Calculated properties

[r²SCAN] TiFe6Al6 [Immm]: mean Bader charge (Ti) = 1.27 e, mean Bader charge (Fe) = -1.41 e, mean Bader charge (Al) = 1.20 e
[r²SCAN] pyrochlore Hg2Ru2O7: mean Bader charge (Hg) = 1.15 e, mean Bader charge (Ru) = 2.17 e, mean Bader charge (O) = -0.95 e
[r2SCAN+rVV10] C6H16CdN2O11 [C2/c]: mean Bader charge (N) = -1.32 e, mean Bader charge (H) = 0.49 e, mean Bader charge (Cd) = 1.41 e, mean Bader charge (C) = 1.22 e, mean Bader charge (O) = -1.26 e
[r²SCAN] Mg5IrAu [P4/mmm]: mean Bader charge (Mg) = 1.50 e, mean Bader charge (Ir) = -4.56 e, mean Bader charge (Au) = -2.94 e